{"compound": "ordered GaSe0.5S0.5", "space_group": "P-6m2", "method": "PBE+D3(BJ)", "lowest optical phonon at the zone centre (negative if imaginary) [cm⁻¹]": 21.21}
{"compound": "MnCo3", "space_group": "Pm-3m", "system": "lattice parameters set to MnZn3 values", "method": "PET-OMat-S (machine-learned potential)", "lowest optical phonon at the zone centre (negative if imaginary) [cm⁻¹]": 72.58}
{"compound": "RbZn4As3", "space_group": "P4/mmm", "system": "-1.5% biaxial strain in the (001) plane", "method": "PET-OMat-S (machine-learned potential)", "lowest optical phonon at the zone centre (negative if imaginary) [cm⁻¹]": 41.45}
{"compound": "CuZnO2", "space_group": "P-4m2", "method": "MACE-MPA-0 (machine-learned potential)", "lowest optical phonon at the zone centre (negative if imaginary) [cm⁻¹]": 90.96}